DFT results

When Ir₂O₆Sr (P-31m) is calculated with r2SCAN, the net magnetic moment is 0.23 μB/atom. When CoNi2Ga (P4/mmm) (-2% uniaxial strain along [001]) is calculated with r2SCAN+rVV10, the net magnetic moment is 0.54 μB/atom. When Pt8NiPd (P4/m) (-1.6% biaxial strain in the (001) plane) is calculated with PBEsol, the net magnetic moment is 0.13 μB/atom. We ran MS2 on S₃SeVW (P3m1) (+1.5% equibiaxial strain in (0001), other strain components zero) and found that its net magnetic moment is 0.17 μB/atom. We ran SOGGA on ErFSe (P4/nmm) (at the lattice parameters of ErSF) and found that its net magnetic moment is 0.96 μB/atom. We ran PBEsol on Ni6AgSb (P-6m2) (on the lattice of Ni6InSb) and found that its net magnetic moment is 0.12 μB/atom. When FeGa₂S₄ (P-42m) is calculated with r2SCAN+SOC (remark: not the ground state), the net magnetic moment is 0.57 μB/atom. We ran HSE06 on Cl₆OsTl (R-3m) and found that its net magnetic moment is 0.00 μB/atom. We ran PBEsol+SOC on Sr2FeO2F2 (I4/mmm) and found that its net magnetic moment is 0.46 μB/atom. When FeNiPt₂ (P4/mmm) (-2.25% [001] uniaxial strain, lateral dimensions fixed) is calculated with HSE06, the net magnetic moment is 1.42 μB/atom. We ran r2SCAN+rVV10 on Cd₂MnS₃ (P6₃mc) (+3% equibiaxial strain in (11-20), other strain components zero) (remark: not the ground state) and found that its net magnetic moment is 0.83 μB/atom. We ran HSE06 on NbMnPt2 (I4/mmm) (remark: not the ground state) and found that its net magnetic moment is 0.89 μB/atom.